Computed values

compound & space group & system & method & remark & result \\
\hline
CoCuAl$_2$ & Cmme & - & LDA (VWN) & - & D(E) averaged from about 0.2 eV below to about 0.2 eV above E$_F$ 0.118 states/eV per atom \\
quaternary Heusler MnCoNiSn & F-43m & - & rVV10 & - & D(E) averaged from about 0.2 eV below to about 0.2 eV above E$_F$ 0.879 states/eV per atom; Fermi velocity averaged over the Fermi surface 3.137 10⁵ m/s; spin polarization ratio near the Fermi energy -46.08 %; highest spin moment of any atom 3.396 μ_B \\
TiTaC$_2$ & R-3m & with the lattice vectors of HfTaC$_2$ & optB88-vdW & - & D(E) averaged from about 0.2 eV below to about 0.2 eV above E$_F$ 0.337 states/eV per atom; Fermi velocity averaged over the Fermi surface 6.158 10⁵ m/s \\
ZnReS$_4$ & P2/m & at 3 GPa & PBEsol & - & D(E) averaged from about 0.2 eV below to about 0.2 eV above E$_F$ 0.454 states/eV per atom \\
Sr$_2$TiNbO$_6$ & P4/mmm & +2.4% strain applied along the [001] axis & PBE & - & D(E) averaged from about 0.2 eV below to about 0.2 eV above E$_F$ 0.195 states/eV per atom \\
silicon disulfide & P6$_3$/mmc & - & r2SCAN & - & D(E) averaged from about 0.2 eV below to about 0.2 eV above E$_F$ 0.085 states/eV per atom \\
AgPbN & P63mc & on the lattice of AgSnN & SCAN & doubtful & D(E) averaged from about 0.2 eV below to about 0.2 eV above E$_F$ 0.041 states/eV per atom \\
ZrVC$_2$ & R-3m & - & LDA & - & D(E) averaged from about 0.2 eV below to about 0.2 eV above E$_F$ 0.437 states/eV per atom; Fermi velocity averaged over the Fermi surface 4.044 10⁵ m/s \\
ordered Ta$_{0.5}$Nb$_{0.5}$Al$_3$ & C2/m & at 8 GPa & LDA & - & D(E) averaged from about 0.2 eV below to about 0.2 eV above E$_F$ 0.125 states/eV per atom \\
NaAgSc$_2$Te$_2$Se$_2$ & P4/mmm & +1.8% shear deformation between [110] and [001] & PBEsol & - & D(E) averaged from about 0.2 eV below to about 0.2 eV above E$_F$ 0.263 states/eV per atom; elastic strain energy 0.341 meV atom⁻¹; shearing stress 0.280 GPa \\
gold & - & (001) plane strained biaxially by +4.5% & r2SCAN & - & D(E) averaged from about 0.2 eV below to about 0.2 eV above E$_F$ 0.274 states/eV per atom; Fermi velocity averaged over the Fermi surface 14.37 10⁵ m/s \\
TiPt$_2$NiSi$_4$ & Pm & +2% strain along the [010] axis, no transverse cell relaxation & LDA & - & D(E) averaged from about 0.2 eV below to about 0.2 eV above E$_F$ 0.580 states/eV per atom \\
AlPN$_2$ & Pmma & - & rev-vdW-DF2 & - & D(E) averaged from about 0.2 eV below to about 0.2 eV above E$_F$ 0.254 states/eV per atom \\
PdPtSeTe & Pmm2 & with the lattice vectors of PdPtSTe & PBEsol & - & D(E) averaged from about 0.2 eV below to about 0.2 eV above E$_F$ 0.150 states/eV per atom; Fermi velocity averaged over the Fermi surface 3.866 10⁵ m/s \\
Ti$_3$CoPd$_2$Ge$_3$ & Amm2 & -2% strain applied along the [001] axis & r2SCAN & - & D(E) averaged from about 0.2 eV below to about 0.2 eV above E$_F$ 0.703 states/eV per atom; elastic strain energy 3.127 meV atom⁻¹; σ (uniaxial, tension positive) -3.392 GPa \\
YbSnWO$_6$ & P4mm & - & r2SCAN & - & D(E) averaged from about 0.2 eV below to about 0.2 eV above E$_F$ 0.662 states/eV per atom \\
Nb$_3$CN$_2$ & P-3m1 & - & r2SCAN & - & D(E) averaged from about 0.2 eV below to about 0.2 eV above E$_F$ 0.437 states/eV per atom \\
EuSrTi$_2$O$_6$ & P4/mmm & - & PBEsol & doubtful & D(E) averaged from about 0.2 eV below to about 0.2 eV above E$_F$ 0.623 states/eV per atom; spin polarization ratio near the Fermi energy 71.43 % \\
ordered In$_{0.2}$Ga$_{0.8}$As$_{0.4}$Sb$_{0.6}$ & R3m & with the lattice vectors of InGa$_4$P$_2$Sb$_3$ & PBEsol & doubtful & D(E) averaged from about 0.2 eV below to about 0.2 eV above E$_F$ 0.023 states/eV per atom \\
ordered Sr$_{0.5}$Ca$_{0.5}$RuO$_3$ & Imm2 & +2% strain applied along the [100] axis & r2SCAN & - & D(E) averaged from about 0.2 eV below to about 0.2 eV above E$_F$ 0.276 states/eV per atom; spin polarization ratio near the Fermi energy -99.75 %; highest spin moment of any atom 1.456 μ_B \\
η-Hf3N2 & R-3m & +1% biaxial strain in the (0001) plane & rev-vdW-DF2 & - & D(E) averaged from about 0.2 eV below to about 0.2 eV above E$_F$ 0.307 states/eV per atom; elastic strain energy 3.704 meV atom⁻¹; half-trace of the in-plane stress tensor (compression negative) 4.316 GPa \\
W3Mo & P2/m & -0.75% uniaxial strain along [100] & WC & - & D(E) averaged from about 0.2 eV below to about 0.2 eV above E$_F$ 0.499 states/eV per atom \\
ordered PbGe$_{0.5}$Si$_{0.5}$ & C2/m & with the lattice vectors of Sn$_2$GeSi & vdW-DF-cx & - & D(E) averaged from about 0.2 eV below to about 0.2 eV above E$_F$ 0.206 states/eV per atom \\
LiSn$_3$O$_4$ & Cmmm & at 20 GPa & r2SCAN & - & D(E) averaged from about 0.2 eV below to about 0.2 eV above E$_F$ 0.243 states/eV per atom \\
TaWCrP$_3$ & P3m1 & - & PBE & - & D(E) averaged from about 0.2 eV below to about 0.2 eV above E$_F$ 0.569 states/eV per atom \\
Ta$_4$N$_5$ & I4/m & (110) plane strained biaxially by +2%, remaining dimensions unchanged & PBEsol & - & D(E) averaged from about 0.2 eV below to about 0.2 eV above E$_F$ 0.182 states/eV per atom; elastic strain energy 20.60 meV atom⁻¹; half-trace of the in-plane stress tensor (compression negative) 14.45 GPa \\
MoPtS$_4$ & P-6m2 & -1.6% strain applied along the [11-20] axis & PBE+D3(BJ) & - & D(E) averaged from about 0.2 eV below to about 0.2 eV above E$_F$ 0.552 states/eV per atom; elastic strain energy 1.491 meV atom⁻¹; σ (uniaxial, tension positive) -1.538 GPa \\
ordered Zr$_{0.5}$Ti$_{0.5}$SSe & Pm & - & LDA & doubtful & D(E) averaged from about 0.2 eV below to about 0.2 eV above E$_F$ 0.153 states/eV per atom \\
ZnPb & P-6m2 & with the lattice vectors of CdPb & LDA+SOC & - & D(E) averaged from about 0.2 eV below to about 0.2 eV above E$_F$ 0.457 states/eV per atom \\
Ti$_3$VSi$_4$ & Pmmm & (010) plane strained biaxially by +3% & PBE & doubtful: the average over energy may be far from the value at the Fermi level itself, and can even change the other way & D(E) averaged from about 0.2 eV below to about 0.2 eV above E$_F$ 0.717 states/eV per atom \\
molybdenum & - & - & r2SCAN & - & D(E) averaged from about 0.2 eV below to about 0.2 eV above E$_F$ 0.572 states/eV per atom; Fermi velocity averaged over the Fermi surface 8.193 10⁵ m/s \\
InSnTe$_2$ & P4/mmm & (001) plane strained biaxially by +1%, remaining dimensions unchanged & PBEsol & - & D(E) averaged from about 0.2 eV below to about 0.2 eV above E$_F$ 0.425 states/eV per atom; Fermi velocity averaged over the Fermi surface 6.005 10⁵ m/s; elastic strain energy 1.856 meV atom⁻¹; half-trace of the in-plane stress tensor (compression negative) 1.105 GPa \\